Calculated properties

Q: What does r2SCAN give for the (10-10) surface of La6PtGa2 (P-62m)?
A: The work function Φ is 2.55 eV.

Q: What does r2SCAN give for triclinic Tl2Ni3Fe3Te6 (P1)?
A: The mean atomic volume is 24.0 Å3/atom.